Simulation summary

fluorinated monoclinic HfO2(-111), with 18.3 F per nm², surface F atom (bonded to 2 Hf; 1.4 Å below the adsorbate-free surface's top heavy atom) beside intact adsorbed Hf(NEtMe)4, coverage 0.76 per nm² | HSE06 ΔSCF on r2SCAN+rVV10 geometries (remark: its lab check passed, but had no case like this; the surface is metastable, as it has a lower form; a bond of the surface opens) | core-level F 1s binding energy (from the vacuum level of the adsorbate-free surface, calibrated to one measured line): 693.03 eV